Computed values

crystal & system & method & remark & energy of reactive adsorption from the gas phase, negative for exothermic adsorption [eV] \\
\hline
adsorbed ClF3 on Si(111):CH3 with every surface Si site bearing one CH3 & coverage 0.87 per nm², reacted: split into FCl (unbound), CH3F (with CH3 from the surface, unbound) and F (on Si), 2 Cl-F bonds opened & RPBE-D3//r2SCAN+rVV10 & not checked against measurements & -4.34 \\
O2 on α-cristobalite SiO2(101) with 4.9 Si-H/nm² & coverage 0.61 per nm², reacted: O2H (with H from the surface, on Si) & r2SCAN+rVV10 & not checked against measurements; other products may be lower & -2.35 \\
acetic acid adsorbed on amorphous Si3N4 with 4.3 F and 4.3 NH per nm² & coverage 0.86 per nm², reacted: split into C2H3O2 (on Si) and H (on N), 1 O-H bond opened & r2SCAN+rVV10 & not checked against measurements; one small patch, and a learned potential made the glass; the surface is metastable, as it has a lower form; other products may be lower & -1.02 \\
NH2 adsorbate on chlorinated α-Al2O3(0001) with σ(terminal Cl) = 5.1 nm⁻² and σ(bridging OH) = 5.1 nm⁻² & coverage 0.73 per nm², reacted: NH3 (with H from the surface, unbound) & HSE06-D3//r2SCAN+rVV10 & not checked against measurements; other products may be lower & -1.49 \\
B2H6 on bare tetragonal rutile SnO2(110) & coverage 0.78 per nm², reacted: split into B2H5 (on O) and H (on O), 2 B-H bonds opened & r2SCAN+rVV10 & not checked against measurements; electrons probably enter the slab's conduction band, so it's sensitive to the cell and method; depends on the slab's thickness; other products may be lower & -3.75 \\
MeOH adsorbed on bare monoclinic ZrO2(001) & coverage 0.93 per nm², reacted: split into CH3O (on Zr) and H (on O), 1 O-H bond opened & HSE06-D3//r2SCAN+rVV10 & the surface is metastable, as it has a lower form; other products may be lower & -2.42 \\
XeF2 adsorbed on bare Ta(110) & coverage 0.81 per nm², reacted: split into Xe (unbound) and 2 × F (on Ta), 2 Xe-F bonds opened & rev-vdW-DF2 & the same calculation in r2SCAN+rVV10 missed its lab check & -7.89 \\
clean monoclinic HfO2(-111) substrate after GeCl4 adsorption & coverage 0.76 per nm², reacted: split into GeCl3 (on Hf and O) and Cl (on Hf), 1 Ge-Cl bond opened & rev-vdW-DF2//r2SCAN+rVV10 & not checked against measurements; other products may be lower & -2.07 \\